{"compound": "gas-phase dissociation Hf(NH2)(NMe2)2⁻ → Hf(NMe2)2 + NH2⁻", "method": "ωB97M-V//ωB97X-D3(BJ)", "remark": "not checked against measurements", "dissociation energy D_0 [eV]": 3.71}
{"compound": "alpha-tungsten monocarbide", "system": "r2SCAN-optimized geometry", "method": "LAK + Boltzmann transport with a constant mean free path", "remark": "the same calculation in r2SCAN missed its lab check", "ordinary Hall effect (OHE) coefficient in a weak a-axis magnetic field at 295 K (negative for electrons) [×10⁻¹⁰ m³/C]": 12.1, "low-field ordinary Hall coefficient RH at 295 K for B ∥ c [×10⁻¹⁰ m³/C]": 18.7, "orientation-averaged normal Hall coefficient at 295 K (low field, negative for n-type conduction) [×10⁻¹⁰ m³/C]": 14.3}
{"compound": "amorphous Nb2O5", "system": "one He atom, at one cell's lowest site, centred 2.77 Å from the nearest atom of the undisturbed glass, closest contact He to O 2.80 Å", "method": "r²SCAN+rVV10", "remark": "not checked against measurements; a learned potential made the glass", "solution energy E_sol (gas-phase reference, negative = bound) [eV]": -0.04, "zero-point correction to the dissolution energy [eV]": 0.03}
{"compound": "tantalum(III) nitride", "space_group": "#189", "system": "Cl bound to the Ta vacancy, lowest-energy Ta site, Cl coordinated by 1 Ta and 6 N", "method": "r²SCAN", "closest Cl-Ta contact [Å]": 2.28, "closest Cl-N contact [Å]": 2.42, "off-center displacement of Cl from the vacancy at the nearest ideal Ta site [Å]": 0.80}
{"compound": "gallium(III) antimonide", "space_group": "#216", "system": "Cd solute atom at an Ga lattice site, coherent TB on (111),, rotational twin, charge state -1", "method": "PBEsol on r²SCAN geometries", "remark": "not checked against measurements", "dopant segregation energy at the site closest to the fault plane, taken from the side of the polar fault with the lower dopant energy, negative values meaning segregation is favored [eV]": -0.002}
{"compound": "HfSiO4", "space_group": "I41/amd", "system": "vacancy of Hf, net spin 0 μB at charge -2 and 1 μB at charge -3", "method": "r²SCAN", "remark": "a lower electronic state was found; one charge is never the lowest (negative U); less sure for a partly filled level; the carrier changes its orbital on the way; one vibration describes it poorly; from an extrapolated curve; such barriers missed their lab check, and real ones can be far lower", "classical barrier for hole capture at charge state -3 (configuration-coordinate diagram) [eV]": 0.12}
{"compound": "β-Si3N4(0001) covered with NH2 (6.0 nm⁻²) and NH (6.0 nm⁻²)", "system": "cell's unreacted N-H bonds (21, held in place) around the step N-H* + HfCp(NMe2)3 → N-Hf(C5H5)(NMe2)2* + HNMe2, cell area 1.5 nm²", "method": "PBEsol Born charges", "remark": "not checked against measurements; the product may have lower forms; rough, from few k-points", "total IR intensity of their stretching modes after the reaction step (electric field normal to the surface) [km/mol]": 189}
{"compound": "hafnium monosilicide", "space_group": "#62", "system": "Hf_Si–V_Si defect complex", "method": "GGA-PBEsol", "remark": "not checked against measurements", "Eb for Si vacancy and Hf on Si's site (positive if bound) [eV]": 1.36}